{"formula": "Pd2Ag2Al", "sg": "I4/mmm", "xc": "DFT (r2SCAN)", "mean imaginary part of the interband dielectric function from 800 to 2500 nm": 32}
{"formula": "La2Cu3Sn6", "sg": "Cmcm", "xc": "DFT (r2SCAN)", "N(E_F) [per eV per atom]": 0.30}
{"formula": "Cs2Rb3InCl6", "sg": "C2/m", "xc": "r2SCAN+rVV10", "effective mass of electrons along the crystallographic b axis [m₀]": 0.52, "electron effective mass along the c axis [m₀]": 0.78, "m_e* (⊥ bc) [m₀]": 4.2}
{"formula": "Mn3Ni9Ga4", "sg": "Pm-3m", "xc": "DFT (r2SCAN)", "magnetic moment [μB/atom]": 0.95}
{"formula": "CCl2F2", "sg": "Fdd2", "xc": "r2SCAN+rVV10", "electric field gradient V_zz at F [×10²¹ V/m²]": 28.7, "F quadrupolar asymmetry parameter η_Q": 0.00}
{"formula": "Ta4Ir5Al", "sg": "Pmmm", "xc": "DFT (r2SCAN)", "shear modulus μ [GPa]": 111, "modulus of elasticity [GPa]": 294, "Poisson's ratio": 0.33, "ρ_calc [g/cm³]": 18.3, "bulk modulus [GPa]": 285, "A_U": 0.50}
{"formula": "CuMnOSe", "sg": "P4/nmm", "xc": "DFT (r2SCAN)", "volume [Å³ per atom]": 17.2}
{"formula": "La2CrVS6", "sg": "P2_1/c", "xc": "DFT (r2SCAN)", "mean Bader atomic volume of lanthanum [Å3]": 20.0, "mean Bader atomic volume of chromium [Å3]": 9.8, "mean Bader atomic volume of vanadium [Å3]": 9.9, "mean Bader atomic volume of sulfur [Å3]": 24.5}
{"formula": "CsCeAuTe3", "sg": "Cmcm", "xc": "r2SCAN+rVV10", "electron band mass [m₀]": 41.00}
{"formula": "La3ZnSn", "sg": "C2/m", "xc": "DFT (r2SCAN)", "5d-projected electron count per La site in the occupied bands": 2.3, "lanthanum 5d band centre (filled states only, Fermi level at zero) [eV]": -1.37, "4f-projected electron count per La site in the occupied bands": 0.1, "lanthanum 4f band centre (filled states only, Fermi level at zero) [eV]": -0.95, "3d-projected electron count per Zn site in the occupied bands": 9.9, "zinc 3d band centre (filled states only, Fermi level at zero) [eV]": -7.19}
{"formula": "Ga12Al6Ge", "sg": "R-3", "xc": "DFT (r2SCAN)", "mean Bader atomic volume of gallium [Å3]": 21.0, "mean Bader atomic volume of aluminum [Å3]": 13.8, "mean Bader atomic volume of germanium [Å3]": 22.5}
{"formula": "Hf3Zr3MnSb2", "sg": "P-62m", "xc": "DFT (r2SCAN)", "largest local spin moment inside an integration sphere [μB]": 2.77}
{"formula": "Sr2Au4Sn3Bi", "sg": "P-4m2", "xc": "DFT (r2SCAN)", "Im ε_inter at ħω = 3 eV": 12, "Im ε_inter at ħω = 5 eV": 6.0}
{"formula": "Ba2SiTe2S2", "sg": "P2_1/m", "xc": "DFT (r2SCAN)", "r2SCAN band gap without spin-orbit coupling [eV]": 1.89}
{"formula": "Ca3Pd6In2", "sg": "Im-3m", "xc": "DFT (r2SCAN)", "λ_dip (reflectance) [nm]": 440, "reflectivity at the dip [%]": 43}
{"formula": "ZrIr5Al4", "sg": "P4/mmm", "xc": "DFT (r2SCAN)", "Im ε_inter at ħω = 0.5 eV": 36, "Im ε_inter at ħω = 0.75 eV": 15, "Im ε_inter at ħω = 1 eV": 9.6, "Im ε_inter at ħω = 1.25 eV": 9.7, "Im ε_inter at ħω = 1.5 eV": 13, "Im ε_inter at ħω = 2 eV": 18}